{"compound": "(310) ScTa4C4 surface", "space_group": "I4/m", "method": "r2SCAN", "surface energy γ [J/m^2]": 2.08}
{"compound": "Zr3In2Al", "space_group": "P4/mmm", "method": "r2SCAN", "magnetization M [Bohr magnetons per atom]": 0.00}
{"compound": "(11-1) HZO surface", "space_group": "P21/c", "method": "r2SCAN", "semilocal ionisation potential IP = E_vac − E_V [eV]": 7.67, "χ (semilocal DFT) [eV]": 3.40}
{"compound": "(0001) KGe2V3O9 surface", "space_group": "P63/mmc", "method": "r²SCAN+U", "E_ads(H) on an anion [eV]": -1.28}
{"compound": "CaMgPd", "space_group": "Pnma", "method": "r2SCAN", "magnetization M [Bohr magnetons per atom]": 0.00}
{"compound": "sulvanite copper niobium sulfide", "space_group": "P-43m", "system": "neutral Cu vacancy, in the copper-rich limit", "method": "r2SCAN", "energy of formation [eV]": 1.13}
{"compound": "K2NdBr5", "space_group": "Pnma", "method": "HSE06", "remark": "4f levels left out", "theoretical band gap [eV]": 5.12}
{"compound": "(210) strontium disilicide surface", "space_group": "Pnma", "method": "r²SCAN+rVV10", "surface energy γ [J/m^2]": 0.67}
{"compound": "Mn2FeGe5", "space_group": "P-4n2", "method": "r2SCAN", "density ρ [g/cm3]": 7.59, "ΔE vs. competing phases [meV per atom]": 165, "cohesion energy [eV atom⁻¹]": 3.75, "electronic DOS g(E_F) [per eV per atom]": 0.03}
{"compound": "(10-10) Mg2ZnBN3 surface", "space_group": "P63/mmc", "method": "r2SCAN", "ionization energy [eV]": 3.68}
{"compound": "CuPdF4", "space_group": "C2/m", "method": "r2SCAN", "remark": "the magnetic order is undecided", "magnetization M [Bohr magnetons per atom]": 0.17}
{"compound": "AcIr2Zn4", "space_group": "P42/mnm", "method": "r2SCAN", "magnetization M [Bohr magnetons per atom]": 0.00}